Crystal; Symmetry; measured; Theory; θ_D from elastic constants [K]
CdZn₃S₃Te; Cm; -; PBEsol; 262.8
Ag₂CdSnTe₃Se; Cm; -; PET-OMat-S+D3(BJ) (machine-learned potential); 143.5
Cd₃Zn₃S₂Te₄; Pm; -; Stillinger-Weber (force field); 231.1
Sr4NbSb3O14; Cm; -; SevenNet-l3i5 (machine-learned potential); 440.8
Pb₄SeTe₂S; Cmmm; -; GFN1-xTB (tight binding); 251.2
CaYRh₂; P4/mmm; -; PBEsol; 284.6
CsNa2TaSe4; I-42m; -; PBEsol; 128.8
Cu₂GeSe₃; Cmc2₁; Cu2GeSe3 (Imm2): Debye temperature = 168 K; MACE-MPA-0 (machine-learned potential); 228.9
Ba4Cu2Au; C2/m; -; r2SCAN; 130.1
PtAg₂Hg₂Cu₃; Pmmm; -; SevenNet-0 (machine-learned potential); 181.2
LuScC₃N₆; R3; -; HSE06; 399.4
La₃BiTe₂; C2/m; -; PBEsol; 201.6
Zr₄Ti₃SnO₁₆; Pmm2; -; rigid-ion Morse (force field); 680.9
LaRh; P21/m; -; PBEsol; 178.8
CdHgZn₂Se₄; Pm; -; Stillinger-Weber (force field); 231.9
MgHf₃N; Cmcm; -; PBEsol; 331.8
SrAs₂Se₄; P1; -; MACE-MPA-0 (machine-learned potential); 131.2
RuWO₅; Amm2; -; PBEsol; 529.0
SrCa₂Te₃; P-3m1; -; PBEsol; 234.7
TiCu₉; C2/m; -; EAM (force field); 274.3
Nb₆Mn₅Ru; Immm; -; r2SCAN; 466.2
SrCaAs₂P₄; P1; -; HSE06; 325.9
TiTa₅Ni₂; P-4m2; -; PBEsol; 354.2
Ag₂In₂GeO₆; C2/m; -; PBEsol; 298.2